compound  system  theory  remark  result
amorphous ternary oxide containing indium and zinc in a mole ratio of 1 to 3  Zn atom (bonded to 5 O; to 4 O without the defect; 2.54 Å from the defect) at an O vacancy holding two H (charge +2; as one H on metal and a hydroxyl; the missing O was bonded to 3 In and 1 Zn; nearest metals Zn at 1.7 Å, In at 2.0 Å, In at 2.6 Å, In at 3.0 Å and In at 3.6 Å)  LAK on r2SCAN geometries  such values missed their lab check; a learned potential made the glass  ⁶⁷Zn quadrupole coupling constant (C_Q) -29.8 MHz
a-InGaZnO (In:Ga:Zn = 1:1:2)  Zn atom (bonded to 4 O; 3.70 Å from the defect) at an O vacancy (charge +2; the missing O was bonded to 1 In and 2 Ga; nearest metals Ga at 1.8 Å, In at 2.4 Å, Ga at 2.7 Å, Ga at 3.2 Å and In at 3.6 Å)  r2SCAN  such values missed their lab check; a learned potential made the glass  ⁶⁷Zn quadrupole coupling constant (C_Q) -10.8 MHz; EFG asymmetry parameter η 0.66
a-InGaZnO (In:Ga:Zn = 1:2:1)  Zn atom (bonded to 4 O at 1.89 to 2.44 Å), melt-quench model no. 6, without defects  r2SCAN with semicore states  such values missed their lab check; a learned potential made the glass  ⁶⁷Zn quadrupole coupling constant (C_Q) 41.7 MHz
amorphous ternary oxide containing indium and zinc in a mole ratio of 1 to 5  Zn atom (bonded to 3 O and 1 H; to 4 O without the defect; 1.89 Å from the defect) at an O vacancy holding one H (charge +1; as H on metal; the missing O was bonded to 4 Zn; nearest metals Zn at 1.9 Å, Zn at 1.9 Å, Zn at 2.1 Å, Zn at 2.6 Å and Zn at 3.2 Å)  LAK on r2SCAN geometries  such values missed their lab check; a learned potential made the glass  ⁶⁷Zn quadrupole coupling constant (C_Q) 26.4 MHz
amorphous ternary oxide containing indium and zinc in a mole ratio of 1 to 2  Zn atom (bonded to 4 O; 3.35 Å from the defect) at an O vacancy (charge +2; the missing O was bonded to 1 In and 3 Zn; nearest metals Zn at 2.0 Å, Zn at 2.1 Å, Zn at 2.5 Å, In at 2.8 Å and In at 2.9 Å)  LAK on r2SCAN geometries  such values missed their lab check; a learned potential made the glass; includes a lasting rearrangement of the glass  ⁶⁷Zn quadrupole coupling constant (C_Q) 13.0 MHz
a-InGaZnO4  Zn atom (bonded to 3 O; to 4 O without the defect; 2.16 Å from the defect) at an O vacancy with one H 4.0 Å away (charge -1; as H on metal; the missing O was bonded to 1 In, 1 Ga and 1 Zn; the metals nearest to the vacant site are Ga at 1.4 Å, In at 1.7 Å, Zn at 2.2 Å, Zn at 3.3 Å and In at 3.5 Å)  r2SCAN  such values missed their lab check; a learned potential made the glass; metals trap two of the electrons, and in HSE06 such forms are almost never as stable as charge +1  ⁶⁷Zn quadrupole coupling constant (C_Q) 50.3 MHz; EFG asymmetry parameter η 0.60
amorphous ternary oxide containing gallium and zinc in a mole ratio of 1 to 5  Zn atom (bonded to 4 O at 1.95 to 2.07 Å), melt-quench model no. 6, without defects  r2SCAN with semicore states  such values missed their lab check; a learned potential made the glass  ⁶⁷Zn quadrupole coupling constant (C_Q) 17.4 MHz
amorphous ternary oxide containing gallium and zinc in a mole ratio of 1 to 1  Zn atom (bonded to 4 O; to 3 O without the defect; 2.59 Å from the defect) at interstitial H (charge +1; as a hydroxyl; nearest metals Ga at 2.4 Å, Ga at 2.4 Å, Zn at 2.5 Å, Zn at 2.6 Å and Zn at 2.9 Å)  HSE06 on r2SCAN geometries  such values missed their lab check; a learned potential made the glass  ⁶⁷Zn quadrupole coupling constant (C_Q) 23.9 MHz
a-InGaZnO (In:Ga:Zn = 1:3:6)  Zn atom (bonded to 4 O at 1.93 to 2.19 Å), melt-quench model no. 5, without defects  r2SCAN with semicore states  such values missed their lab check; a learned potential made the glass  ⁶⁷Zn quadrupole coupling constant (C_Q) 26.0 MHz
a-InGaZnO (In:Ga:Zn = 1:1:4)  Zn atom (bonded to 4 O at 1.92 to 2.17 Å), melt-quench model no. 5, without defects  LAK on r2SCAN geometries  such values missed their lab check; a learned potential made the glass  ⁶⁷Zn quadrupole coupling constant (C_Q) 32.6 MHz
a-InGaZnO (In:Ga:Zn = 2:1:3)  Zn atom (bonded to 4 O at 1.90 to 2.05 Å), melt-quench model no. 7, without defects  LAK on r2SCAN geometries  such values missed their lab check; a learned potential made the glass  ⁶⁷Zn quadrupole coupling constant (C_Q) -19.0 MHz
amorphous In-Ga-Zn oxide (In:Ga:Zn = 5:1:3)  Zn atom (bonded to 4 O; 3.01 Å from the defect) at interstitial H (charge -1; as a hydroxyl; nearest metals Zn at 2.3 Å, In at 2.6 Å, Ga at 2.8 Å, In at 2.9 Å and Zn at 3.0 Å)  r2SCAN  such values missed their lab check; a learned potential made the glass; it may ionize in a larger cell; metals trap two of the electrons, and in HSE06 such forms are almost never as stable as charge +1  ⁶⁷Zn quadrupole coupling constant (C_Q) -19.9 MHz; EFG asymmetry parameter η 0.64
a-InGaZnO (In:Ga:Zn = 5:1:6)  Zn atom (bonded to 4 O; 2.19 Å from the defect) at an O vacancy holding one H (charge +1; as H on metal; the missing O was bonded to 4 Zn; nearest metals Zn at 1.9 Å, Zn at 1.9 Å, Zn at 1.9 Å, Zn at 2.2 Å and Ga at 3.4 Å)  r2SCAN  such values missed their lab check; a learned potential made the glass  ⁶⁷Zn quadrupole coupling constant (C_Q) 34.2 MHz; EFG asymmetry parameter η 0.17
a-InGaZnO (In:Ga:Zn = 1:3:2)  Zn atom (bonded to 4 O; 3.92 Å from the defect) at interstitial H (charge -1; as H on metal; nearest metals Ga at 1.8 Å, In at 2.1 Å, Ga at 2.5 Å, Zn at 2.6 Å and Ga at 2.6 Å)  r2SCAN  such values missed their lab check; a learned potential made the glass; usually not the lowest form at this charge  ⁶⁷Zn quadrupole coupling constant (C_Q) 28.0 MHz; EFG asymmetry parameter η 0.19
amorphous Ga-Zn oxide (Ga:Zn = 5:1)  Zn atom (bonded to 4 O; 3.07 Å from the defect) at interstitial H (charge +1; as a hydroxyl; nearest metals Ga at 2.3 Å, Ga at 2.5 Å, Zn at 2.6 Å, Ga at 2.6 Å and Zn at 3.1 Å)  r2SCAN  such values missed their lab check; a learned potential made the glass  ⁶⁷Zn quadrupole coupling constant (C_Q) -11.6 MHz; EFG asymmetry parameter η 0.69
amorphous ternary oxide containing indium and zinc in a mole ratio of 2 to 1  Zn atom (bonded to 5 O; to 4 O without the defect; 2.40 Å from the defect) at interstitial H (charge -1; as a hydroxyl; nearest metals Zn at 2.4 Å, In at 2.5 Å, Zn at 2.8 Å, Zn at 2.8 Å and Zn at 2.9 Å)  r2SCAN  such values missed their lab check; a learned potential made the glass; it may ionize in a larger cell; metals trap two of the electrons, and in HSE06 such forms are almost never as stable as charge +1; includes a lasting rearrangement of the glass  ⁶⁷Zn quadrupole coupling constant (C_Q) 27.5 MHz; EFG asymmetry parameter η 0.07
amorphous Ga-Zn oxide (Ga:Zn = 1:2)  Zn atom (bonded to 4 O; to 3 O without the defect; 3.69 Å from the defect) at an O vacancy (charge +2; the missing O was bonded to 3 Zn; nearest metals Zn at 2.1 Å, Zn at 2.7 Å, Zn at 2.7 Å, Ga at 3.2 Å and Zn at 3.3 Å)  LAK on r2SCAN geometries  such values missed their lab check; a learned potential made the glass; includes a lasting rearrangement of the glass  ⁶⁷Zn quadrupole coupling constant (C_Q) 27.6 MHz
amorphous ternary oxide containing indium and zinc in a mole ratio of 5 to 1  Zn atom (bonded to 4 O at 1.92 to 2.19 Å), melt-quench model no. 4, without defects  LAK on r2SCAN geometries  such values missed their lab check; a learned potential made the glass  ⁶⁷Zn quadrupole coupling constant (C_Q) 40.7 MHz
a-InGaZnO (In:Ga:Zn = 1:4:1)  Zn atom (bonded to 4 O at 1.88 to 2.08 Å), melt-quench model no. 6, without defects  r2SCAN with semicore states  such values missed their lab check; a learned potential made the glass  ⁶⁷Zn quadrupole coupling constant (C_Q) -26.6 MHz
amorphous In-Ga-Zn oxide (In:Ga:Zn = 2:3:1)  Zn atom (bonded to 4 O; 3.27 Å from the defect) at an O vacancy (charge 0; the missing O was bonded to 3 In; nearest metals In at 1.4 Å, In at 2.1 Å, In at 2.2 Å, Ga at 3.1 Å and Zn at 3.3 Å)  HSE06 on r2SCAN geometries  such values missed their lab check; a learned potential made the glass  ⁶⁷Zn quadrupole coupling constant (C_Q) 26.4 MHz
amorphous ternary oxide containing gallium and zinc in a mole ratio of 2 to 1  Zn atom (bonded to 4 O; 3.60 Å from the defect) at an O vacancy holding two H (charge 0; as two H on metals; the missing O was bonded to 2 Ga and 2 Zn; nearest metals Ga at 2.2 Å, Ga at 2.4 Å, Zn at 2.5 Å, Zn at 2.6 Å and Ga at 3.6 Å)  LAK on r2SCAN geometries  such values missed their lab check; a learned potential made the glass  ⁶⁷Zn quadrupole coupling constant (C_Q) 26.3 MHz
amorphous In-Ga-Zn oxide (In:Ga:Zn = 2:1:1)  Zn atom (bonded to 4 O; 2.91 Å from the defect) at interstitial H (charge +1; as a hydroxyl; nearest metals Zn at 2.5 Å, In at 2.6 Å, Zn at 2.7 Å, Ga at 2.9 Å and Zn at 2.9 Å)  HSE06 on r2SCAN geometries  such values missed their lab check; a learned potential made the glass; includes a lasting rearrangement of the glass  ⁶⁷Zn quadrupole coupling constant (C_Q) -21.4 MHz